DFT results

Q: What does r²SCAN give for a sheet of MnCr₂O₈ in P3̄ (2-layer slab)?
A: The ionization potential is 8.98 eV.

Q: What does HSE give for the (100) Nb₃AsP₂ surface in Fdd2 (3.6 Å slab) (remark: doubtful)?
A: The ionization potential is 4.70 eV.

Task: estimate the MVS result for a sheet of SiSbSe₃ in R3̄ (thickness 1 layer).
Answer: ionization potential 5.71 eV

Task: estimate the r²SCAN+D3(BJ)+SOC result for the (112̄0) Hf₂TiSiC₄ surface in P3m1 (5.1 Å slab).
Answer: ionization potential 3.12 eV

Q: What does r²SCAN give for the (101) BaGd₂PdO₅ surface in P4/mbm (6.5 Å slab)?
A: The ionization potential is 4.08 eV.

Q: What does revTPSS give for the (112̄0) MgO surface in P6₃mc (8.1 Å slab)?
A: The ionization potential is 5.47 eV.
As measured, MgO (Fm-3m) has an ionisation energy of 9.1 eV (UPS).

Q: What does GGA-PBEsol give for the (100) ordered In₀.₄Ga₀.₆As₀.₈Sb₀.₂ surface in I4̄m2 (8.4 Å slab)?
A: The ionization potential is 4.51 eV.

Q: What does HSE06+D3(BJ) give for a sheet of Lu₂PbCl₂ in R3̄m (thickness 1 layer)?
A: The ionization potential is 3.38 eV.